DFT results

| Compound | Symmetry | Theory | Result |
|---|---|---|---|
| GaTa(PO4)2(SO4) | Cc | r2SCAN | valence-band separation Ev1 − Ev2 0.07 eV |
| C12H8FeN2 | P21/m | r²SCAN+rVV10 | electron band mass 3.30 m0 |
| GdRu2SiC | Cmcm | r2SCAN | mean net atomic charge of Gd from Bader analysis 1.72 e; mean net atomic charge of Ru from Bader analysis -0.38 e; mean net atomic charge of Si from Bader analysis 0.17 e; mean net atomic charge of C from Bader analysis -1.13 e |
| Cs3PbPu2O9 | Cm | r2SCAN | m*_DOS (electrons) 5.5 m0; electron effective density of states (Nc) at room temperature 3.3e+20 cm⁻³; ΔE to next CB (same spin) 0.07 eV; E_CBM(opposite spin) − E_CBM 0.21 eV; hole effective mass 8.0 m0; m*_DOS,h 5.5 m0 |
| cesium bismuthide (Cs3Bi) | Fm-3m | r²SCAN+rVV10 | Cs 5p orbital occupancy per atom 6.0; occupied Cs 5p band centre relative to the VBM -10.17 eV; Bi 6s orbital occupancy per atom 1.8; occupied Bi 6s band centre relative to the VBM -8.95 eV; Bi 6p orbital occupancy per atom 4.8; occupied Bi 6p band centre relative to the VBM -0.45 eV |
| CdAsBr | P2_1/m | r²SCAN with spin–orbit coupling | SOC-induced valence-band spin splitting 0.00 meV; linear-in-k valence-band spin-splitting parameter 0.00 eV Å; conduction band spin-splitting energy 0.00 meV; spin-splitting parameter α of the conduction band 0.00 eV Å |
| MgZrPd2Zn2 | P-3m1 | r2SCAN | CIELAB lightness L* 76; CIELAB a* (+ red, − green) 3; CIELAB b* -1; C* 3 |
| Ni2Co2Te5 | P-1 | r2SCAN | net magnetization 0.00 μ_B/atom |